r²SCAN with a full core hole gives an O atom (neighbours Zn at 1.89 Å (which has 4 O), Zn at 2.04 Å (5 O), Zn at 2.09 Å (4 O), Zn at 2.10 Å (4 O)) in amorphous In-Ga-Zn-O (In:Ga:Zn = 1:1:2) (no defects, quench #6, broadening = 1 eV, energy calibrated to expt. ZnO peak) (remark: such values missed their lab check; a learned potential made the glass) an oxygen K-edge XAS onset (0.25 Mb cross-section threshold) of 531.99 eV, an O K-edge XAS intensity-weighted average energy (IWAE, 528–548 eV) of 538.30 eV and a X-ray energy at which the O K-edge absorption has its only peak of 535.3 eV.

r²SCAN ΔSCF on HSE06 geometries predicts that a Si atom (bonded to 1 H at 1.48 Å, 2 Si at 2.33 Å and 1 Ge at 2.38 Å; bonded to the added H; 1.6 Å into the Si0.75Ge0.25 from the Si0.75Ge0.25/SiO2 interface at the channel's upper face) at a Si vacancy with added 3 H (charge +1; 2.9 Å into the Si0.75Ge0.25 from the Si0.75Ge0.25/SiO2 interface at the channel's upper face) in a stack of HfO2/SiO2 on strained Si0.75Ge0.25(001) lattice-matched in plane to Si (remark: atoms' shifts narrowly missed their lab check; one small model of the interface; the alloy is an ordered stand-in; the frozen core made Si's shifts 12% too large in test molecules) has a Si 2p chemical shift relative to the same atom in the absence of the defect of 0.07 eV.

DFT-r2SCAN gives osmium (Os) (space group P63/mmc) (tensile loading in the [2-1-10] direction, uniaxial stress state) a lowest phonon frequency at 10% tensile strain (small-supercell wavevectors, translational modes excluded, negative if imaginary) of 1.35 THz.

LAK on r²SCAN geometries gives an O atom (bonded to 3 Zn; to 4 Zn without the defect; 1.66 Å from the defect) at interstitial H (charge +1; as a hydroxyl; nearest metals Zn at 2.3 Å, Zn at 2.5 Å, In at 2.6 Å, In at 2.9 Å and Zn at 2.9 Å) in a-In-Zn-O (cation ratio In:Zn = 1:3) (remark: such values missed their lab check; a learned potential made the glass; includes a lasting rearrangement of the glass) a ¹⁷O quadrupolar coupling constant C_Q of 3.53 MHz.

r²SCAN+rVV10 predicts that the band of the Si-H stretch of SiH bonded to three Si (4 modes per cell) at the reacting site before the step Si-H* + Hf(OMe)4 → Si-Hf(OMe)3* + MeOH on H-saturated Si(100)-2×1 (two H per dimer, one on each Si) (1.2 nm² surface cell) has a lowest harmonic frequency in the band of 2152 cm⁻¹, a harmonic wavenumber of the highest mode in the band of 2160 cm⁻¹, a harmonic vibrational frequency for an electric field normal to the surface of 2160 cm⁻¹ and a harmonic frequency for in-plane polarization of 2154 cm⁻¹.

r²SCAN on r²SCAN+rVV10 geometries predicts that a surface Cu atom (bonded to 9 Cu, and to Al of the adsorbate; 0.1 Å below the adsorbate-free surface's top heavy atom) beside intact adsorbed AlMeCl2 on bare Cu(111) surface (at a coverage of 1.14/nm²) has a ground-state q_Bader(Cu) of -0.41 e and a Bader charge on Cu in the core-hole state, including the charge of the hole of 0.06 e.

r²SCAN+rVV10//rev-vdW-DF2 gives H2(ads) → 2 H(ads) on Ir(111) covered with 7.8 NH nm⁻² (supercell area of 1.03 nm²) (remark: the same calculation in rev-vdW-DF2 missed its lab check on clean surfaces' barriers; the layer has a lower arrangement that the search missed; the barrier may be too high, as the path starts above the reactants' lowest state; counts from the reactant's rearranged layer; the top may be too high, as its layer is in a higher form than the reactant's; the saddle is mainly another motion than the bond's breaking) a transition-state energy relative to the gas-phase reactant of 0.50 eV.

DFT-r2SCAN gives a Zn atom (bonded to 4 O; 3.06 Å from the defect) at interstitial H (charge -1; as a hydroxyl; nearest metals Zn at 2.4 Å, Ga at 2.4 Å, In at 2.6 Å, In at 2.8 Å and Zn at 3.0 Å) in amorphous In-Ga-Zn-O (In:Ga:Zn = 2:1:3) (remark: not checked against measurements; a learned potential made the glass; metals trap two of the electrons, and in HSE06 such forms are almost never as stable as charge +1; without the cell's charged background, about 0.2 eV higher per unit of positive charge; with the core hole its sign may differ) an initial-state Zn 1s core-level binding energy shift relative to the Zn average in the defect-free film of 0.46 eV and an initial-state Zn 1s core-level binding energy shift relative to the same atom in the defect-free structure of 0.16 eV.

PBEsol ΔSCF on r²SCAN+rVV10 geometries gives a C atom (in C3H9OSi; bonded to 3 H and C) of the adsorbed product of the step O-H* + SiHMe(OEt)2 → O-SiHMe(OEt)* + EtOH on non-crystalline SiO2 carrying 4.1 OH per nm² of surface (at a coverage of 0.69/nm²) (remark: not checked against measurements; one small patch, and a learned potential made the glass; the surface is metastable, as it has a lower form; the product may have lower forms) a core-level C 1s binding-energy shift (relative to C bonded to 3 H and C in gaseous SiHMe(OEt)2) of -0.23 eV.

r²SCAN+rVV10 gives polar orthorhombic (Pca21) ZrO2 ((011) orientation, -2% biaxial strain, uniform P reversal, polar ↔ spacer layer exchange) (remark: not checked against measurements) a ΔEsw (switching barrier) of 35.7 meV per formula unit, a Ps along c (ΔP/2) of 57.9 μC/cm2 and an out-of-plane spontaneous polarization of 41.7 μC/cm2.

TASK on r²SCAN geometries predicts that GaP (F-43m) with C on 6.25% of the P sites (1.5×10²¹ cm⁻³) (periodic array of neutral dopants, at the undoped r2SCAN lattice, no spin-orbit coupling) (remark: not checked against measurements) has a Fermi level penetration into the valence band (rigid bands of the pure host, same hole density) of 0.356 eV and a rigid-band DOS at EF of the host at the same p-type carrier concentration of 6.9e+21 per eV per cm³.

DFT-r2SCAN gives tungsten carbide (WC) (space group P-6m2) (WC-type phase, under pure shear stress on (11-22) along [11-2-3]) a volume strain εV under 1.4% applied shear strain of 0.1 %, a volume strain εV under 3.5% applied shear strain of 0.3 %, a volume strain εV under 7% applied shear strain of 0.7 %, a volume strain εV under 10.5% applied shear strain of 1.2 %, a volume strain εV under 14% applied shear strain of 1.7 % and a volume strain εV under 17.5% applied shear strain of 2.4 %.

rev-vdW-DF2 gives the NO adsorbate on the Rh(111) slab with a pre-existing adlayer of 1.9 Cp rings/nm² (supercell area of 1.57 nm²) a sum of net atomic Bader charges over the adsorbate of -0.59 e, an adsorbate-induced work function change of 0.17 eV and an upper end of the adsorbate's harmonic vibrational spectrum of 1404 cm⁻¹.

PBEsol on r²SCAN geometries predicts that Ti_i in amorphous Ti47N33O20 (seeded in the largest open-volume sites and relaxed, site-averaged) (remark: the same calculation in r2SCAN missed its lab check; a learned potential made the glass; single hops understate the barrier to diffusion) has an insertion energy at the transition state of the easiest hop, with respect to bulk Ti of 0.20 eV.

ωB97M-V/SMD//B3LYP-D4 predicts that germanium-silicon bond oxidation by an aqueous etchant of H2O2 plus HF in the GeH2(OH)-SiH3 cluster used to model SiGe (multi-step oxidation pathway, 3 extra explicit waters, 1 mol L⁻¹ pre-associated etchant) (remark: this method missed its lab check; ωB97M-V's barriers for Ge and SiGe are far above those from measured etch rates) has an effective activation Gibbs energy at 25 °C (maximum rise above the lowest preceding minimum, reactants included) of 78.7 kJ/mol and a log10 of the Eyring rate constant per bond (s⁻¹) at 25 °C and 1 M preassociated etchant of -1.0.

HSE06 on r²SCAN geometries predicts that a Ga atom (bonded to 4 O at 1.82 to 1.87 Å) in amorphous In-Ga-Zn-O (In:Ga:Zn = 2:3:1) (sample 3, generated by quenching, no defect introduced) (remark: such values missed their lab check; a learned potential made the glass) has a C_Q(⁷¹Ga) of -7.5 MHz.

PBEsol on rescaled r²SCAN geometries predicts that the bound N–vacancy pair, with the vacancy on the Ti site, in titanium monocarbide (TiC) (space group Fm-3m) (remark: not checked against measurements; the lowest interstitial has a host atom off its site, which may take a high barrier to reach; in the undisturbed crystal it would dissolve less, bind to vacancies much more strongly and perhaps move faster; the lone vacancy reconstructs, with host C displaced off the lattice sites) has a log10 of the vacancy-to-host-atom ratio at which half of the nitrogen is trapped at 100 °C of -37.9, a log10 of the vacancy-to-host-atom ratio at which half of the nitrogen is trapped at 400 °C of -20.6 and a log10 of the vacancy-to-host-atom ratio at which half of the nitrogen is trapped at 800 °C of -12.7.

DD-PBE0 predicts that interstitial H in amorphous In-W oxide (In:W = 5:1) (165-atom sample no. 6) (remark: a learned potential made the glass; the activation energy is too high, to judge by measurements on In-Ga-Zn oxides) has a macroscopic migration barrier, highest saddle on the easiest long-range path minus deepest-site energy, q = +1 of 1.59 eV.

r²SCAN ΔSCF on r²SCAN+rVV10 geometries gives a C atom (in CH3O3S; bonded to 3 H and S) of reacted MeSO3H (split into CH3O3S (on Ti) and H (on O)) on hydroxylated anatase TiO2(001), with 4.7 terminal OH per nm² (coverage 0.78 per nm²) (remark: not checked against measurements; the real surface's full reconstruction is left out; other products may be lower) a ΔBE(C 1s) vs. C bonded to 3 H and S in CH3SO3H(g) of -0.52 eV, an initial-state part of the C 1s shift (relative to C bonded to 3 H and S in gaseous MeSO3H) of 0.63 eV and a final-state (screening) part of the C 1s shift (relative to C bonded to 3 H and S in gaseous MeSO3H) of -1.15 eV.

r²SCAN+rVV10 predicts that a shorted capacitor of tetragonal (P4mm) PbTiO3 (001) between O-ended IrO2(110) electrodes (11 cation planes thick, ending in PbO, rutile IrO2 strained to fit the film, single domain) (remark: not checked against measurements; an electrode reconstructed; an interface reacted) has an internal electric field along the film normal (positive along the polarization) of -1.8 MV/cm.

LAK on r²SCAN geometries gives an O atom (neighbours Zn at 1.89 Å (which has 4 O), Zn at 1.96 Å (4 O), Zn at 2.07 Å (5 O), In at 2.24 Å (6 O); 3.65 Å from the defect) at an O vacancy holding one H (charge -1; as H on metal; the missing O was bonded to 2 In and 2 Zn; nearest metals Zn at 1.8 Å, In at 2.3 Å, In at 2.4 Å, Zn at 2.7 Å and Zn at 3.6 Å) in a-In-Zn-O (cation ratio In:Zn = 1:5) (remark: such values missed their lab check; a learned potential made the glass; it may ionize in a larger cell; metals trap two of the electrons, and in HSE06 such forms are almost never as stable as charge +1) a ¹⁷O quadrupolar coupling constant C_Q of -2.74 MHz and a quadrupolar asymmetry parameter ηQ of 0.54.

r²SCAN+rVV10 gives one Ag adatom at the triangular-microfaceted B step of the Ru(0001) surface (remark: this method missed its lab check on barriers; the slab's magnetism may be an artefact) an energy barrier for adatom hops across the upper terrace of 0.077 eV, a migration barrier along the step bottom, by hopping of 0.392 eV, a downhill hopping barrier across the step, from the upper edge of 0.565 eV and an ES barrier for descent by hopping, E_saddle(step) − E_saddle(terrace) of 0.561 eV.

HISS predicts that a hafnium vacancy (V(Hf)) in ordered Hf0.5Zr0.5O2 (space group Pc) (spin state with total moment 1 μB for defect charge -1 and 0 μB for defect charge -2) (remark: such values missed their lab check) has a full width at half maximum of the emission band at 0 K for electron capture at charge -1 of 0.65 eV.

optB88-vdW//rev-vdW-DF2 predicts that CH3OH(ads) → CH2OH(ads) + H(ads) on Mo(110) at a (CH3)3CN precoverage of 2.9 nm⁻² (supercell area of 1.75 nm²) (remark: not checked against measurements) has a reaction energy E_rxn, non-interacting separate adsorbates of -0.59 eV.